Calculated properties

According to DD-RSH-CAM, a Mg interstitial defect in α-AlF₃ has a d_NN(Mg–F) at q = +2 of 2.01 Å. According to B3LYP-D4/C-PCM, the fourth transition state in the aqueous cleavage of the Si-O bond of Si(OSiH3)2(OH)-OSiH3 (a cluster model of SiO2) by water (3 further explicit waters, in pure water, associative path; at this point: Si-O breaks) has a silicon–oxygen separation along the bond to the leaving group of 2.301 Å and an abs(ν_imag) of 123 1/cm. At the ωB97X-D3(BJ) level, gaseous MoCl3(NEt2) (name: trichloro(diethylamido)molybdenum) shows a charge on the Mo atom from Hirshfeld population analysis (HPA) of 0.60 e, a lowest Cl Hirshfeld atomic charge of -0.23 e, a max. Hirshfeld charge on one Cl atom of -0.22 e, a q_Hirshfeld(NEt2) of 0.09 e, a Hirshfeld spin population on the Mo atom of 1.61 and a minimum stockholder (Hirshfeld) spin population at an individual Cl atom of 0.09. At the PBEsol level, hcp Os (10-12)[1-210] symmetric tilt grain boundary (remark: not checked against measurements) shows a work of separation, W_sep of 6.87 J/m^2.